Computed values

Lu-doped wurtzite GaN with Lu on 41.7% of cation sites (fully relaxed Ga28Lu20N48 supercell, one special quasi-random structure) was studied in r2SCAN+rVV10 (remark: this method missed its lab check), where its ε∞ perpendicular to c equals 5.88 and its ε∞ (E ∥ c) equals 6.02.

AlN (wurtzite), Mg content 25% and Hf content 25% of cation sites (fully relaxed Al24Mg12Hf12N48 supercell, one special quasi-random structure) was studied in r2SCAN+rVV10 (remark: this method missed its lab check), where its ε∞ perpendicular to c equals 4.99 and its ε∞ (E ∥ c) equals 5.29.